DFT results

[one-shot HSE06 on r²SCAN+rVV10 orbitals and geometries] free-standing (010) slab of polar orthorhombic (Pca21) Hf0.5Zr0.5O2 with 6 cation layers, polar axis c, Hf and Zr in alternate planes, 2×1 cell, bare, doped with 2 Y for Hf and 1 O vacancy per 53 Å² cell, dopants in the second cation layer (remark: not checked against measurements; includes a move of the O vacancy to the surface): E_sol (from bixbyite Y2O3, releasing m-HfO2) = -0.073 eV per Y